{"compound": "AuIn2", "space_group": "Fm-3m", "system": "Au and In on each other's sites, charge: 0", "method": "r²SCAN", "formation energy of a close antisite pair [eV]": 1.36}
{"compound": "cubic pyrochlore Ca2Nb2O7", "system": "Ca–Nb exchange defect, charge: 0", "method": "r²SCAN", "formation energy of a close antisite pair [eV]": 0.75}
{"compound": "LaNiSn", "space_group": "Pnma", "system": "Ni–Sn exchange defect, charge: 0", "method": "r²SCAN", "formation energy of a close antisite pair [eV]": 1.68}
{"compound": "NbRuB", "space_group": "Pmma", "system": "Nb and Ru on each other's sites, charge: 0", "method": "r²SCAN", "formation energy of a close antisite pair [eV]": 1.49}
{"compound": "Na3SbSe3", "space_group": "P213", "system": "Na–Sb exchange defect, charge: 0", "method": "r²SCAN+rVV10", "formation energy of a close antisite pair [eV]": 0.42}
{"compound": "orthorhombic Sr2Ge", "space_group": "Pnma", "system": "Ge and Sr on each other's sites, charge: 0", "method": "r²SCAN", "formation energy of a close antisite pair [eV]": 4.46}
{"compound": "CaF6MgZn", "space_group": "P-31c", "system": "Mg–Zn exchange defect, charge: 0", "method": "r²SCAN", "formation energy of a close antisite pair [eV]": 0.00}
{"compound": "Al4CuIr2", "space_group": "R-3m", "system": "Cu–Ir exchange defect, charge: 0", "method": "r²SCAN", "formation energy of a close antisite pair [eV]": 0.35}
{"compound": "cubic As2Si", "system": "As–Si exchange defect, charge: 0", "method": "r²SCAN", "formation energy of a close antisite pair [eV]": 1.26}
{"compound": "LaP5", "space_group": "P21/m", "system": "La–P exchange defect, charge: 0", "method": "r²SCAN", "remark": "ends as another defect, in which an exchanged atom lies far from the site that it was given", "formation energy of a close antisite pair [eV]": 2.57}
{"compound": "Ge3SiTi2", "space_group": "C2221", "system": "Ge–Si exchange defect, charge: 0", "method": "r²SCAN", "formation energy of a close antisite pair [eV]": -0.03}
{"compound": "rock-salt HfC", "space_group": "Fm-3m", "system": "C and Hf on each other's sites, charge: 0", "method": "r²SCAN", "remark": "ends as another defect, in which an exchanged atom lies far from the site that it was given", "formation energy of a close antisite pair [eV]": 18.98}
{"compound": "Rh3Sn5Y2", "space_group": "Cmc21", "system": "Sn–Y exchange defect, charge: 0", "method": "r²SCAN", "formation energy of a close antisite pair [eV]": 1.44}
{"compound": "InNi2Sc2", "space_group": "P4/mbm", "system": "In–Sc exchange defect, charge: 0", "method": "r²SCAN", "formation energy of a close antisite pair [eV]": 1.55}
{"compound": "Ba4BiO8Sb", "space_group": "Cmmm", "system": "Bi–Sb exchange defect, charge: 0", "method": "r²SCAN", "remark": "Another defect let the crystal relax to a form that is 3 meV per atom lower, so the crystal is unstable at 0 K", "formation energy of a close antisite pair [eV]": 1.18}
{"compound": "O4SnTi", "space_group": "Cm", "system": "Sn–Ti exchange defect, charge: 0", "method": "r²SCAN", "formation energy of a close antisite pair [eV]": -0.13}